- gas-phase ligand exchange via proton transfer NbF₅ + CH₃C(O)OH → Nb(CH₃C(O)O)F₄ + HF: CCSD(T)//ωB97X-D3(BJ) (remark: the same calculation in ωB97M-V missed its lab check on activation energies; its basis overbinds saddles with such heavy atoms, so the barrier is probably too low) activation enthalpy at 298 K (from separated reactants, singlet path) -18.2 kJ/mol
- BBr₃ + HN(CH₃)₂ → BBr₂N(CH₃)₂ + HBr (gas-phase protonolysis): CCSD(T)//ωB97X-D3(BJ) (remark: the same calculation in ωB97M-V missed its lab check on activation energies; its basis overbinds saddles with such heavy atoms, so the barrier is probably too low) activation enthalpy at 298 K (from separated reactants, singlet path) -29.4 kJ/mol